Computed values

La4AlSiNO8 (P21/c); r2SCAN; G_VRH 55.17 GPa; isotropic Young's modulus in the Voigt–Reuss–Hill (VRH) scheme 143.6 GPa; isotropic Poisson ratio (VRH) 0.301; longitudinal wave speed c_L in a polycrystal 6.036 km/s; polycrystalline transverse sound velocity 3.220 km/s
AlTi4Mo5 (P4/mmm); PET-OMAD-S (machine-learned potential); G_VRH 26.31 GPa; isotropic Young's modulus in the Voigt–Reuss–Hill (VRH) scheme 74.88 GPa; elastic stiffness coefficient c11 203.8 GPa; elastic stiffness coefficient c12 133.4 GPa; elastic stiffness coefficient c13 138.6 GPa; elastic stiffness coefficient c33 238.9 GPa
orthorhombic NaMg₂InSe₄ (Aem2); PET-MAD-S 1.6+D3(BJ) (machine-learned potential); G_VRH 12.06 GPa; isotropic Young's modulus in the Voigt–Reuss–Hill (VRH) scheme 32.91 GPa; Γ-point frequency of the computational cell's topmost phonon branch 312.6 cm⁻¹; energy relative to the I4̄2m ordering 17.33 meV/atom; isotropic Poisson ratio (VRH) 0.365; longitudinal wave speed c_L in a polycrystal 3.879 km/s
cubic W₇Ni (Im3̄m); PET-OMat-S (machine-learned potential); G_VRH 115.5 GPa; isotropic Young's modulus in the Voigt–Reuss–Hill (VRH) scheme 303.6 GPa; elastic stiffness coefficient c11 385.3 GPa; elastic stiffness coefficient c12 216.5 GPa; elastic stiffness coefficient c44 142.5 GPa; isotropic Poisson ratio (VRH) 0.315